According to RPBE, a neutral missing Ge atom (V_{Ge}) in rutile GeO₂ (No. 136) (24-atom supercell) has a net magnetic moment of the simulation cell (spin only) of 3.959 μB and a highest spin magnetic moment among all atomic sites of 0.563 μB.
According to optB88-vdW, a (100) slab of GaIn₂As₃ (No. 119) (8.4 Å slab) has an electron affinity χ of 4.08 eV.
At the DFT (PBEsol) level, Ti₃ZrBa₄O₁₂ (No. 229) shows an average volume per atom of 13.0 A^3/atom.
At the DFT (PBE) level, NiPtCo (No. 156) shows a theoretical VBM–CBM gap of 0.00 eV.
According to PET-OMat-S (machine-learned potential), a neutral Si vacancy (site 1 of 2) in CaZrCo4Si4 (C2/m) (30-atom cell, from the pure elements) has a defect formation enthalpy ΔHf of 3.47 eV.
At the DFT (PBEsol) level, a (10-10) slab of CrTiSb₂ (No. 164) (7.0 Å slab) shows a net magnetic moment μ of 0.73 μ_B/atom.
According to DFT (PBE), Sc3BiO4Se2 (Amm2) has an average volume per atom of 16.2 A^3/atom.
According to DFT-LDA, HgCeO₃ (No. 155) has a theoretical max. energy gap near EF of 1.398 eV and a theoretical energy separation between the highest filled and lowest empty states of 1.398 eV.
According to HSE06@PBE, a (10-10) slab of AlGa₅N₆ (No. 157) (14.4 Å slab) has an electron affinity χ of 3.59 eV.
At the DFT (PBE) level, Al (No. 225) shows a Poisson's ratio (Voigt–Reuss–Hill average) of 0.345, an aggregate compressional wave velocity VP of 6.460 km s⁻¹, a shear sound speed (polycrystalline) of 3.139 km s⁻¹ and a Debye temperature ΘD from the average sound velocity of 412.0 K. When it is measured, the Poisson's ratio is 0.33 (fcc), the longitudinal speed of sound is 6.42 km/s (298 K, rolled), the transverse speed of sound is 3.04 km/s (298 K) and the Debye temperature is 398 K (calorimetric, fitted to heat capacity curve).
At the DFT (PBEsol) level, zinc-blende HgSe (F-43m) shows a unit-cell edge length a of 6.146 Å, a ρ_calc of 7.999 g cm⁻³, a ⟨dNN⟩ of 2.661 Å and a mean bond length at the Se site for 4-fold coordination of 2.661 Å. Experiment gives it a = 6.085 Å (tiemannite, synthetic, X-ray diffraction) and a density of 8.25 g/cm³ (300 K).
At the HSE06 hybrid DFT level, a (11-20) slab of ZnHgSe₂ (No. 160) (8.3 Å slab) shows an ionization potential of 6.12 eV.
According to r2SCAN meta-GGA, a (010) slab of NbHfN₂ (No. 12) (7.7 Å slab) has a work function φ of 4.06 eV.
According to DFT (PBE), galaxite (Al₂MnO₄) has a theoretical max. energy gap near EF of 2.297 eV and a theoretical energy separation between the highest filled and lowest empty states of 2.297 eV.
According to DFT (PBEsol), neutral interstitial In (Inᵢ) in zinc-blende InAs (No. 216) (supercell of 32 atoms, under indium-rich conditions) has a defect formation enthalpy ΔHf of 2.46 eV.
According to SevenNet-l3i5 (machine-learned potential), a (100) slab of ZnMgO₂ (No. 31) (8.2 Å slab) has a surface energy σ of 1.10 J m-2.